[PET-OMAD-S (machine-learned potential)] Pt2Mo-type VNi2, +2% uniaxial strain along [100] (remark: without LO-TO splitting): highest-frequency Γ mode without LO–TO splitting = 273 1/cm
[PBE] ordered Sc0.5Ga0.5N (P3m1, trigonal) (remark: without LO-TO splitting): highest-frequency Γ mode without LO–TO splitting = 601 1/cm